DFT results

1. B3AsO6 in C2/c: r²SCAN shifted to the HSE06 gap index of refraction for b-polarized light (589 nm) 1.72, n (λ = 589 nm, E nearly ⊥ ab) 1.79, refractive index n at 7° from [100] (λ = 589 nm) 1.84
2. C4H2N2O2STl2 in P21/c: r²SCAN+rVV10 calculated minimum direct band gap 2.77 eV, calculated band gap including spin-orbit coupling 2.47 eV
3. AgZr2Mg in P4mm: DFT-r2SCAN reflectivity at 450 nm 57 %, reflectivity at 550 nm 61 %, reflectivity at 633 nm 64 %, reflectivity at 650 nm 64 %
4. RaRb2Br4 in I-42d: DFT-HSE06 calculated minimum direct band gap 5.41 eV, calculated band gap including spin-orbit coupling 5.24 eV, calculated E_g^dir (with SOC) 5.24 eV
5. CaBi2SnO8 in Cmmm: DFT-r2SCAN calculated E_g^dir (with SOC) 0.12 eV
6. SmPm2Rb3S6 in C2/m: r²SCAN+rVV10 shifted to the HSE06 gap index of refraction at 589 nm for light polarized perpendicular to the ab-plane 2.18, n_a(589 nm) 2.31, index of refraction for b-polarized light (589 nm) 2.31
7. InZn3AgS5 in P1: DFT-r2SCAN valence-band separation E_v1 − E_v2 0.01 eV
8. Mg2RhIr5B2 in P4/mbm: DFT-r2SCAN average Bader volume of Mg 5.2 Å³, average Bader volume of Rh 14.2 Å³, average Bader volume of Ir 19.0 Å³, average Bader volume of B 6.1 Å³
9. GaZn5Sr6 in Cmmm: DFT-r2SCAN V/N 29.3 Å³ per atom
10. Sn2Ir3Ca in P6/mmm: DFT-r2SCAN E_f -0.32 eV atom⁻¹
11. AlNi2Y in Pmma: DFT-r2SCAN Bader partial charge averaged over Y sites 1.59 e, Bader partial charge averaged over Ni sites -1.03 e, Bader partial charge averaged over Al sites 0.48 e
12. La2Ba9S12 in C2/m: r²SCAN+rVV10 average Bader volume of Ba 27.6 Å³, average Bader volume of La 22.2 Å³, average Bader volume of S 37.1 Å³
13. La4As2TeSe in P2/m: r²SCAN+rVV10 V/N 30.2 Å³ per atom
14. InBiO4 in Cmmm: DFT-r2SCAN bulk modulus K 157 GPa
15. Zn2IrSi in P63/mmc: DFT-r2SCAN N(E_F) including spin-orbit coupling 0.17 per eV per atom, cohesive energy per atom with spin-orbit coupling (SOC) 3.93 eV atom⁻¹
16. Bi4CdSe7 in P-3m1: r²SCAN+rVV10 shifted to the HSE06 gap n_o(589 nm) 5.42, n (E ∥ c, λ = 589 nm) 4.95